Calculated properties

| Compound | Symmetry | System | Method | E_surf [J/m^2] |
|---|---|---|---|---|
| CdHg2Te3(010) | Imm2 | 20.7 Å film | DFT (PBEsol) | 0.19 |